DFT results

We ran DFT (LDA) on ordered Sn0.5Ge1.5C (Cm, monoclinic) and found that its formation energy from the elements is 0.6 eV/atom. When NiAs-type BaO (P63/mmc) (+1.2% uniaxial strain along [1-100]) is calculated with B3LYP, the calculated bandgap is 4.2 eV. In experiments on unstrained BaO (Fm-3m), the band gap is 4.2 eV (single crystal).